Crystal  Case  Theory  Remark  Segregation energy from a substitutional site in bulk Ir (negative if bound) (most stable site) [eV]
Sn segregated at the Σ7 (321)[$\bar{1}$11] symmetric tilt grain boundary in fcc Ir  one solute atom per 0.83 nm²  r2SCAN  this method missed its lab check  -0.79